With HSE06 on r2SCAN geometries, we obtain for a Zn atom (bonded to 4 O; to 5 O without the defect; 3.42 Å from the defect) at interstitial H (charge -1; as a hydroxyl; nearest metals Zn at 2.3 Å, In at 2.6 Å, In at 2.8 Å, Zn at 2.9 Å and In at 2.9 Å) in amorphous oxide with a metal composition of In:Ga:Zn = 5:1:6 (remark: such values missed their lab check; a learned potential made the glass; it may ionize in a larger cell; metals trap two of the electrons, and in HSE06 such forms are almost never as stable as charge +1) a quadrupole coupling C_Q of ⁶⁷Zn of 32.7 MHz. Calculations on a Zn atom (bonded to 4 O; 3.86 Å from the defect) at an O vacancy holding one H (charge +1; as H on metal; the missing O was bonded to 3 In and 1 Ga; nearest metals Ga at 1.8 Å, In at 2.4 Å, In at 2.5 Å, In at 2.5 Å and Ga at 3.6 Å) in amorphous In-Ga-Zn oxide (In:Ga:Zn = 2:1:2) with r2SCAN (remark: such values missed their lab check; a learned potential made the glass) yield a quadrupole coupling C_Q of ⁶⁷Zn of 18.3 MHz and a field-gradient asymmetry η of 0.82. Calculations on a Zn atom (bonded to 4 O at 1.93 to 2.07 Å) (the lower in coupling of 2 such) in a-InGaZnO4 (low density, 5.53 g/cc) (defect-free, quenched sample 7) with HSE06 on r2SCAN geometries (remark: such values missed their lab check; a learned potential made the glass) yield a quadrupole coupling C_Q of ⁶⁷Zn of 19.5 MHz. Calculations on a Zn atom (bonded to 4 O; 3.15 Å from the defect) at interstitial H (charge +1; as a hydroxyl; nearest metals Ga at 2.3 Å, Zn at 2.7 Å, In at 2.7 Å, Ga at 2.9 Å and In at 2.9 Å) in amorphous oxide with a metal composition of In:Ga:Zn = 1:3:2 with r2SCAN (remark: such values missed their lab check; a learned potential made the glass) yield a quadrupole coupling C_Q of ⁶⁷Zn of -20.0 MHz and a field-gradient asymmetry η of 0.03. Calculations on a Zn atom (neighbours O at 1.94, 1.99 and 2.01 Å; H at 1.67 Å; nearest metal Zn at 2.76 Å; 1.67 Å from the defect) at interstitial H (charge -1; as H on metal; nearest metals Zn at 1.7 Å, Zn at 1.7 Å, In at 2.8 Å, Ga at 3.0 Å and Zn at 3.4 Å) in amorphous oxide with a metal composition of In:Ga:Zn = 1:1:4 with r2SCAN (remark: such values missed their lab check; a learned potential made the glass; usually not the lowest form at this charge; the sign means little, as η is near 1) yield a quadrupole coupling C_Q of ⁶⁷Zn of 9.9 MHz and a field-gradient asymmetry η of 0.97. Calculations on a Zn atom (bonded to 4 O at 1.93 to 2.04 Å) in amorphous oxide with a metal composition of In:Ga:Zn = 1:1:2 (defect-free, quenched sample 2) with HSE06 on r2SCAN geometries (remark: such values missed their lab check; a learned potential made the glass) yield a quadrupole coupling C_Q of ⁶⁷Zn of 22.3 MHz. Calculations on a Zn atom (bonded to 4 O; 2.63 Å from the defect) at an O vacancy holding two H (charge 0; as two H on metals; the missing O was bonded to 1 Ga and 3 Zn; nearest metals Zn at 1.6 Å, Ga at 1.9 Å, Zn at 1.9 Å, Zn at 3.0 Å and Zn at 3.2 Å) in amorphous oxide of Ga and Zn in the atomic ratio 1:2 with LAK on r2SCAN geometries (remark: such values missed their lab check; a learned potential made the glass) yield a quadrupole coupling C_Q of ⁶⁷Zn of -27.0 MHz. Calculations on a Zn atom (bonded to 4 O; 2.52 Å from the defect) at interstitial H (charge -1; as a hydroxyl; nearest metals Zn at 2.5 Å, Zn at 2.6 Å, Zn at 2.6 Å, In at 2.9 Å and In at 2.9 Å) in amorphous oxide with a metal composition of In:Ga:Zn = 5:1:3 with LAK on r2SCAN geometries (remark: such values missed their lab check; a learned potential made the glass; metals trap two of the electrons, and in HSE06 such forms are almost never as stable as charge +1; includes a lasting rearrangement of the glass) yield a quadrupole coupling C_Q of ⁶⁷Zn of 21.4 MHz. With r2SCAN, we obtain for a Zn atom (bonded to 4 O; 2.42 Å from the defect) at interstitial H (charge -1; as a hydroxyl; nearest metals In at 2.3 Å, Zn at 2.4 Å, In at 2.5 Å, Zn at 2.5 Å and In at 2.7 Å) in amorphous oxide with a metal composition of In:Ga:Zn = 4:1:1 (remark: such values missed their lab check; a learned potential made the glass; it may ionize in a larger cell; metals trap two of the electrons, and in HSE06 such forms are almost never as stable as charge +1) a quadrupole coupling C_Q of ⁶⁷Zn of -21.0 MHz and a field-gradient asymmetry η of 0.41. With HSE06 on r2SCAN geometries, we obtain for a Zn atom (bonded to 4 O at 1.94 to 2.07 Å) in amorphous oxide of In and Zn in the atomic ratio 1:3 (defect-free, quenched sample 3) (remark: such values missed their lab check; a learned potential made the glass; the sign means little, as η is near 1) a quadrupole coupling C_Q of ⁶⁷Zn of -22.1 MHz. With LAK on r2SCAN geometries, we obtain for a Zn atom (bonded to 4 O at 1.93 to 1.99 Å) in amorphous In-Ga-Zn oxide (In:Ga:Zn = 1:3:6) (defect-free, quenched sample 2) (remark: such values missed their lab check; a learned potential made the glass) a quadrupole coupling C_Q of ⁶⁷Zn of 17.3 MHz. With HSE06 on r2SCAN geometries, we obtain for a Zn atom (bonded to 5 O; to 4 O without the defect; 3.16 Å from the defect) at an O vacancy holding one H (charge -1; as H on metal; the missing O was bonded to 2 In and 2 Zn; nearest metals Zn at 1.9 Å, In at 1.9 Å, Zn at 2.3 Å, In at 2.6 Å and Zn at 3.7 Å) in amorphous oxide with a metal composition of In:Ga:Zn = 2:1:3 (remark: such values missed their lab check; a learned potential made the glass; it may ionize in a larger cell; metals trap two of the electrons, and in HSE06 such forms are almost never as stable as charge +1) a quadrupole coupling C_Q of ⁶⁷Zn of -18.8 MHz. With LAK on r2SCAN geometries, we obtain for a Zn atom (bonded to 4 O at 1.95 to 2.01 Å) in amorphous oxide of Ga and Zn in the atomic ratio 1:5 (defect-free, quenched sample 2) (remark: such values missed their lab check; a learned potential made the glass) a quadrupole coupling C_Q of ⁶⁷Zn of 22.3 MHz. Calculations on a Zn atom (bonded to 4 O at 1.96 to 2.06 Å) in amorphous In-Ga-Zn oxide (In:Ga:Zn = 2:1:1) (defect-free, quenched sample 7) with r2SCAN (remark: such values missed their lab check; a learned potential made the glass) yield a quadrupole coupling C_Q of ⁶⁷Zn of -19.0 MHz and a field-gradient asymmetry η of 0.88. Calculations on a Zn atom (bonded to 5 O; 3.58 Å from the defect) at an O vacancy holding one H (charge +1; as H on metal; the missing O was bonded to 3 Ga; nearest metals Ga at 1.9 Å, Ga at 2.4 Å, Ga at 2.6 Å, Ga at 3.0 Å and Zn at 3.3 Å) in amorphous oxide of Ga and Zn in the atomic ratio 2:1 with LAK on r2SCAN geometries (remark: such values missed their lab check; a learned potential made the glass; includes a lasting rearrangement of the glass) yield a quadrupole coupling C_Q of ⁶⁷Zn of 29.8 MHz. With HSE06 on r2SCAN geometries, we obtain for a Zn atom (bonded to 5 O; 3.04 Å from the defect) at an O vacancy (charge +2; the missing O was bonded to 2 In and 2 Zn; nearest metals In at 2.2 Å, In at 2.3 Å, Zn at 2.4 Å, Zn at 2.8 Å and Zn at 3.0 Å) in amorphous oxide with a metal composition of In:Ga:Zn = 3:1:1 (remark: such values missed their lab check; a learned potential made the glass) a quadrupole coupling C_Q of ⁶⁷Zn of -24.4 MHz.